Crystal, Space group, Case, Method, Result
intermetallic TiTa6W5, Immm, "neutral vacancy on the Ta sublattice (V_Ta) (next to 1 Ti and 7 W), 24-atom cell", GGA-PBEsol, D(E) averaged from about 0.4 eV below to about 0.4 eV above EF 0.966 states/eV per atom
BaAgSi, -, "(11-20) film, about 11 Å thick (on the ordered crystal's own axes), with Cu for the outermost Ag", HSE, D(E) averaged from about 0.2 eV below to about 0.2 eV above EF 0.601 states/eV per atom
molybdenum tin sulfide (MoSn4S10), C2/m, "2D sheet, 1 layer", HSE, ionisation energy 6.80 eV
rock-salt HfC, Fm-3m, "Ru dopant on a Hf site (Ru_Hf), 1 in 16", optB88-vdW, D(E) averaged from about 0.4 eV below to about 0.4 eV above EF 0.296 states/eV per atom
InAl2GaBP5, Cm, -, GGA-PBEsol, formation enthalpy -0.23 eV per atom
intermetallic Hf2Ga5(100) surface, P4/mbm, 4.7 Å film, GGA-PBEsol, surface energy σ 1.66 J m-2
gallium aluminum nitride (Ga6AlN7), Cm, "neutral vacancy on the N sublattice (V_N) (site 1 of 7), 28-atom cell, from the pure elements", r2SCAN+D3(BJ)-ATM, energy of formation 4.26 eV
ZrTe, P-6m2, "I substituting for Te, 1 in 18", r2SCAN+D3(BJ)-ATM, substitution energy 1.24 eV
intermetallic Nb8Pt, I4/mmm, -, r²SCAN, formation enthalpy -0.21 eV per atom
yttrium chromium oxide (YCr2O6), P-31m, "(10-11) slab, 12.7 Å film", GGA-PBEsol, workfunction 5.17 eV
intermetallic Sc3TiIr4, P4/mmm, -, PET-MAD-S 1.6 (machine-learned potential), formation enthalpy -1.09 eV per atom
intermetallic NiAu(001) surface, P4/nmm, 13.9 Å film, DFT-LDA, workfunction 5.36 eV
cobalt aluminum fluoride (CoAlF6), R-3, -, r²SCAN, D(E) averaged from about 0.2 eV below to about 0.2 eV above EF 0.649 states/eV per atom; spin polarization near the Fermi level -100 %; highest spin moment of any atom 3.229 μB
yttrium gallium telluride (Y6GaTe5), C2/m, "(010) slab, 19.2 Å film", MS1, workfunction 2.82 eV
Cu2Sb-type MnAlGe(100) surface, -, 9.6 Å film, GGA-PBEsol, workfunction 4.64 eV
gamma-WO3, -, "Se dopant on a W site (Se_W) (site 2 of 2), 1 in 8", r²SCAN, substitution energy 9.20 eV
AlB2-type YSi2, -, "Ag dopant on an Y site (Ag_Y), 1 in 8", HSE, D(E) averaged from about 0.4 eV below to about 0.4 eV above EF 0.413 states/eV per atom
intermetallic Au5Ag4Al(110) surface, P4/mmm, 8.3 Å film, r2SCAN+rVV10, computed VBM–CBM gap 0.00 eV
As2Te3, -, 2D sheet, GGA-PBEsol, electron affinity χ 4.23 eV
barium ruthenium oxide (BaRu2O8), C2/m, "(110) slab, 14.1 Å film", DFT-LDA, workfunction 5.68 eV
intermetallic Ti2Ru4PtAl3, Cm, "Zn dopant on an Al site (Zn_Al) (next to 3 Al, 8 Ru and 3 Ti), 1 in 9", HSE, substitution energy 2.10 eV
lead titanium oxide (PbTi2O5), Pmmn, "(100) slab, 7.4 Å film", WC, electron affinity χ 2.80 eV
BaBiS2F(100) surface, P4/nmm, 8.4 Å film, r2SCAN+SOC, ionisation energy 5.22 eV
hafnium tungsten carbide (Hf3WC4), C2/m, -, HISS+SOC, D(E) averaged from about 0.4 eV below to about 0.4 eV above EF 0.148 states/eV per atom